Y8ZnAl2 (P-1), La substituting for Y (next to 2 Al, 10 Y and 1 Zn), 1 in 24 | BLYP | density of states within about 0.4 eV of the Fermi level 1.116 states/eV per atom